| compound | space group | case | functional | remark | result |
|---|---|---|---|---|---|
| WC-type hafnium monosulfide | - | - | DFT-LDA | - | DOS within ~0.2 eV of EF 0.071 states/eV per atom |
| ZnSiSb2 | I-42d | - | DFT (r2SCAN) | - | electron effective mass m* 0.16 m0 |
| RuPd | P-3m1, trigonal | - | DFT (PBEsol) | - | mean atomic volume 14.0 Å^3/atom |
| Rb5NaS2Te | P4/mmm, tetragonal | - | HISS | - | bulk modulus K 13 GPa |
| In2TaAsO8 | Cmmm | - | HISS | - | transverse sound velocity vt of the polycrystalline aggregate 3.703 km/s; Debye temperature ΘD from the average sound velocity 547.6 K |
| Sr2AsBr | R-3m, rhombohedral | +3.6% equibiaxial strain in (0001) | DFT (r2SCAN) | - | calculated band gap 1.83 eV |
| ordered Sr0.5Ca0.5Te | R3m, rhombohedral | - | PBEsol on HSE06 bands + spin-orbit coupling | - | electron mobility averaged over all directions at 300 K 40.65 cm² V⁻¹ s⁻¹; in-plane (basal) electron mobility at 300 K 46.85 cm² V⁻¹ s⁻¹; electron mobility along the c axis at 300 K 28.23 cm² V⁻¹ s⁻¹; isotropically averaged hole mobility (T = 300 K) 38.42 cm² V⁻¹ s⁻¹; hole mobility perpendicular to the c axis at 300 K 34.83 cm² V⁻¹ s⁻¹; hole mobility parallel to c at T = 300 K 45.61 cm² V⁻¹ s⁻¹ |
| Ba3MgGe2 | Pn-3m | - | DFT-LDA | - | formation energy -0.30 eV per atom |
| ordered Mg0.25Zn0.75O | R-3m, rhombohedral | - | DFT (r2SCAN) | - | unit cell dimension a 3.012 Å; unit-cell edge length c 29.47 Å; ρ 6.121 g/cm3; mean nearest-neighbor separation 2.122 Å |
| Ca2SeF2 | P-3m1, trigonal | - | GW (G₀W₀@HSE06) | - | calculated band gap 5.00 eV |
| HfAlSe | P4/nmm, tetragonal | - | DFT (PBEsol) | - | min. optical phonon freq. at Γ (imag. as negative) 82.02 cm⁻¹ |
| HfV3S3Se5 | Pm, monoclinic | at the lattice parameters of HfPt3S3Se5 | r2SCAN+D3(BJ) | - | magnetization M 0.28 μ_B/atom |
| carborundum | Cmmm, orthorhombic | - | PBEsol+D3(BJ) | - | min. optical phonon freq. at Γ (imag. as negative) 228.8 cm⁻¹ |
| Hf3PtS3Se5 | P3m1, trigonal | -1% equibiaxial strain in (0001) | HISS+SOC | - | calculated band gap 0.65 eV |
| LiCdPTe4 | I-4, tetragonal | uniaxial [110] strain of -2.4%, laterally clamped | DFT (r2SCAN) | - | energy difference ΔE with respect to the unstrained lattice 1.686 meV atom⁻¹; axial stress under uniaxial loading (tensile positive) -0.663 GPa |
| BaMg2AgZn | I4mm, tetragonal | - | DFT (PBEsol) | - | formation energy -0.17 eV per atom |
| CaLiP | P63/mmc | - | MACE-MPA-0 (machine-learned potential) | - | formation energy -1.01 eV per atom |
| Ga4Al3Sb7 | R3m | - | rSCAN | - | calculated band gap 0.70 eV |
| TiWS3Se | P3m1, trigonal | - | HSE06+D3(BJ) | - | bulk modulus K 66 GPa |
| YAgSeS | P3m1, trigonal | +1% equibiaxial strain in (0001) | DFT (PBEsol) | - | min. optical phonon freq. at Γ (imag. as negative) 15.63 cm⁻¹; average ε∞ 8.076; long-wavelength refractive index n∞ averaged over polarisation directions 2.842; refractive index difference ne − no -0.085 |
| Ga2SiS | I-42d, tetragonal | - | DFT-LDA | doubtful | hole effective mass (harmonic mean over directions) 0.243 m0 |
| W2IrNiCu2Al2 | P-4m2, tetragonal | at the lattice parameters of Ti2IrNiCu2Al2 | BLYP | - | DOS within ~0.2 eV of EF 0.846 states/eV per atom |
| NaIn2I3 | Immm, orthorhombic | -3% equibiaxial strain in (010) | DFT-LDA | - | energy difference ΔE with respect to the unstrained lattice 13.08 meV atom⁻¹; half-trace of the in-plane stress tensor (compression negative) -2.158 GPa |
| NbNi5 | P-62m, hexagonal | - | OFR2 | - | mean atomic volume 11.4 Å^3/atom |